Calculated properties

Mo(321) surface reaction step Al(CH₃)₃Cl(s) + MoO₂Cl(s) → Al(CH₃)₂Cl(s) + MoO₂(CH₃)Cl(s), with (s) denoting an adsorbed surface species
functional: rev-vdW-DF2
remark: this method missed its lab check; close to its periodic image, so may depend on the cell's size; the barrier may be far too high, as the path may not begin at the reactant's lowest pose; only an estimate, as no saddle converged
activation barrier from the separately adsorbed reactants: 0.21 eV

step from cyclo[CCH(O)CHCHCH]* and O* (initial state) to cyclo[CCCH(O)CHCH]* and OH* (final state) on the Ru(101̄5) facet
functional: rev-vdW-DF2
remark: this method missed its lab check
activation barrier from the separately adsorbed reactants: 1.54 eV

Rh(111) surface reaction step Al(CH₃)₃Cl(s) + Rh(PF₃)₂(s) → Rh(CH₃)(PF₃)₂(s) + Al(CH₃)₂Cl(s), with (s) denoting an adsorbed surface species
functional: optB88-vdW//rev-vdW-DF2
remark: the same calculation in rev-vdW-DF2 missed its lab check; a pose with a barely broken bond is lower; a lower path, on which other bonds change too, may exist; only an estimate, as no saddle converged
activation barrier from the separately adsorbed reactants: 0.44 eV